First-principles data

## MgCd₂ZnTe₄ (space group P4̄2m, tetragonal)
GAM results
volume: 35.9 Å³/atom

## Cu₂ZnSnS₄ (space group Ama2, orthorhombic)
LAK results
calculated band gap: 0.00 eV

## In₄Ga₄Se₇Te (space group P3m1, trigonal)
HSE06+D3(BJ) results
remark: doubtful: it includes the strain energy of another functional's geometry
formation energy: -0.57 eV/atom

## SnGeSe2 (space group R-3m)
DFT-PBEsol results
formation energy: -0.33 eV/atom

## YTi2N3 (space group I4/mmm), -1% biaxial strain in the (001) plane
DFT-PBEsol results
energy relative to the unstrained cell: 3.889 meV/atom
mean in-plane stress, positive in tension: -5.594 GPa

## F (space group R3̄m, rhombohedral), at 4 GPa
DFT (LDA) results
calculated smallest direct gap: 2.195 eV

## AlPGeS (space group P3m1), on the lattice of AlPSiS
LDA+SOC results
electron effective mass: 0.49 m_e

## Zr₂NiSi₂ (space group Immm, orthorhombic)
PET-OMat-S (machine-learned potential) results
shear modulus (Hill average): 98.66 GPa
Young's modulus (Hill average): 239.4 GPa
Poisson's ratio (Hill average): 0.213
longitudinal speed of sound in a polycrystal: 6.649 km/s
transverse speed of sound in a polycrystal: 4.014 km/s
elastic Debye temperature: 523.0 K

## CsTlSe (space group P4/nmm)
DFT-PBEsol results
volume: 37.0 Å³/atom

## Li₂CuCl₃ (space group I4/mmm, tetragonal)
DFT-PBEsol results
electron effective mass: 0.39 m_e

## CdZn3Se2Te2 (space group Pmm2)
DFT-PBEsol results
hole mass (harmonic mean over directions): 0.174 m_e
shear modulus (Hill average): 21.96 GPa
Young's modulus (Hill average): 58.04 GPa
Poisson's ratio (Hill average): 0.321
longitudinal speed of sound in a polycrystal: 3.842 km/s

## chalcopyrite CuAlSe₂ (space group I4̄2d, tetragonal), +0.5% uniaxial strain along [001]
DFT-PBEsol results
hole mass (harmonic mean over directions): 0.321 m_e
energy relative to the unstrained cell: 0.077 meV/atom
uniaxial stress, positive in tension: 0.254 GPa